Computed values

| Crystal | Symmetry | Theory | Remark | Mixing energy relative to MgBeSi2As4 and MgBeSi2P4 in the I-4 structure [meV atom⁻¹] |
|---|---|---|---|---|
| MgBeSi2AsP3 | P1 | LDA | doubtful: it includes the strain energy of another functional's geometry | 2.563 |